Computed values

HSE06 + spin-orbit coupling gives InAs0.125P0.75Sb0.125/Hg0.1875Zn0.6875Mg0.125Se, coherently strained to (110)-oriented InP a hole barrier from the first layer into the second of 0.798 eV, a theoretical first layer's gap of 0.847 eV and a theoretical second layer's gap of 1.587 eV.